Calculated properties

Formula, Space group, Case, Method, Result
wurtzite AlP, P63mc, -, PET-MAD-S 1.6 (machine-learned potential), arithmetic mean of the Voigt and Reuss shear moduli 48.27 GPa; modulus of elasticity (Hill average) 121.0 GPa; stiffness matrix element C11 152.3 GPa; stiffness matrix element C12 54.32 GPa; stiffness matrix element C13 36.70 GPa; stiffness matrix element C33 175.6 GPa
AlTaO4, I41md, +1.5% biaxial strain in the (001) plane, GGA-PBE, perpendicular strain ε⊥ along the (001) normal -0.875 %